{"formula": "In4TeSeS2", "case": "sheet, +2% uniaxial strain in its plane, at right angles to a shortest lattice vector, other dimensions held", "xc": "HSE06@PBE", "calculated bandgap [eV]": 1.98}
{"formula": "TbGaAs", "sg": "P-6m2", "xc": "MACE-MPA-0 (machine-learned potential)", "E_form [eV atom⁻¹]": -0.69}
{"formula": "B3 AlAs", "case": "strained +6.75% in shear between [110] and [001]", "xc": "GW (G0W0@PBE)", "calculated bandgap [eV]": 1.64, "experiment": "unstrained AlAs (F-43m): band gap 2.16 eV (298 K)"}
{"formula": "Cs2RbF3", "sg": "I4/mmm", "case": "+1.2% biaxial strain in the (110) plane", "xc": "PBE", "lowest zone-center optical phonon frequency (negative if imaginary) [cm-1]": 36.78, "ε∞ (isotropic average)": 2.205}
{"formula": "WC-type MoC", "xc": "PBE", "density of states N(E) averaged over approximately EF ± 0.2 eV [states/eV per atom]": 0.207, "Fermi velocity averaged over the Fermi surface [10⁵ m/s]": 5.772}
{"formula": "ordered CdS0.25Se0.25Te0.5", "sg": "P3m1", "case": "-1% uniaxial deformation along [0001]", "xc": "Stillinger-Weber (force field)", "average volume per atom [Å^3/atom]": 29.8}
{"formula": "Hg4ZnTe5", "sg": "I-4m2", "case": "+1.5% biaxial strain in the (110) plane", "xc": "PBE", "unit-cell edge length a [Å]": 4.636, "unit-cell edge length c [Å]": 33.34, "mass per unit volume [g/cc]": 6.984, "⟨dNN⟩ [Å]": 2.840, "shortest Zn–X distance (X in the first shell) [Å]": 2.734, "maximum first-shell bond length around zinc [Å]": 2.734}
{"formula": "NaYNi4Si2", "sg": "P-6m2", "xc": "PBEsol", "density of states N(E) averaged over approximately EF ± 0.2 eV [states/eV per atom]": 0.596}
{"formula": "ScVTe10", "case": "sheet, -0.8% biaxial strain in its plane", "xc": "PBE", "⟨dNN⟩ [Å]": 2.848, "thickness between the outermost atoms [Å]": 5.356, "shortest V–X distance (X in the first shell) [Å]": 2.824, "maximum first-shell bond length around vanadium [Å]": 2.849}
{"formula": "W2MoReSe8", "sg": "Pm", "xc": "PBEsol", "remark": "doubtful: it includes the strain energy of another functional's geometry", "E_form [eV atom⁻¹]": -0.48}
{"formula": "RbCo2As2", "sg": "I4/mmm", "xc": "MS2", "calculated bandgap [eV]": 0.00}
{"formula": "ZnGe2SiO5", "sg": "P3m1", "xc": "rVV10", "E_form [eV atom⁻¹]": -1.41}
{"formula": "ordered Hf0.125Ti0.875N", "sg": "P2/m", "case": "-1.5% (100) biaxial strain", "xc": "PBEsol", "maximum first-shell bond length around titanium [Å]": 2.177, "strain component in the direction normal to (100) [%]": 0.946}
{"formula": "Ti2Pb3C3Sn2", "sg": "P3m1", "xc": "PBE", "density of states N(E) averaged over approximately EF ± 0.2 eV [states/eV per atom]": 0.727, "spin polarisation near the Fermi level [%]": 25.43, "maximum atom-resolved spin moment [μB]": 1.015}
{"formula": "BiVBr6", "case": "freestanding sheet", "xc": "PBEsol", "maximum atom-resolved spin moment [μB]": 1.875}
{"formula": "Zr2SnHfO8", "sg": "I-42m", "xc": "r2SCAN", "orientationally averaged effective hole mass (harmonic average) [m₀]": 1.641}
{"formula": "zircon (ZrSiO4)", "case": "-4.5% uniaxial deformation along [110]", "xc": "PBEsol", "calculated direct gap Eg,dir [eV]": 4.751}
{"formula": "In2AlP2As", "sg": "P3m1", "xc": "WC", "orientationally averaged effective hole mass (harmonic average) [m₀]": 0.132}
{"formula": "CdZnSe2", "sg": "P3m1", "case": "+1.5% uniaxial strain along [0001]", "xc": "Stillinger-Weber (force field)", "average volume per atom [Å^3/atom]": 25.3}
{"formula": "In3PAsSb", "sg": "Cm", "xc": "PBE", "average volume per atom [Å^3/atom]": 30.9}
{"formula": "MnFe2Ga", "sg": "I4/mmm", "case": "+1.5% (001) biaxial strain", "xc": "PBEsol", "density of states N(E) averaged over approximately EF ± 0.4 eV [states/eV per atom]": 0.879, "maximum atom-resolved spin moment [μB]": 2.311, "avg. in-plane stress (+ = tension) [GPa]": 5.010}
{"formula": "tetragonal CsO2", "case": "+1% (001) biaxial strain", "xc": "r2SCAN", "unit-cell edge length a [Å]": 4.413, "unit-cell edge length c [Å]": 7.230, "mass per unit volume [g/cc]": 3.890, "⟨dNN⟩ [Å]": 1.869, "strain component in the direction normal to (001) [%]": -0.144, "experiment": "unstrained CsO2 (I4/mmm): density 3.77 g/cm³ (292 K, pycnometry in toluene); unstrained CsO2 (tetragonal, I4/mmm): a = 6.293 Å"}
{"formula": "ZnSbAsO", "sg": "P4/nmm", "xc": "PBEsol", "average volume per atom [Å^3/atom]": 16.7}
{"formula": "Al3BP2As2", "sg": "Pmm2", "xc": "MACE-MPA-0 (machine-learned potential)", "Debye characteristic temperature from elastic data [K]": 434.7}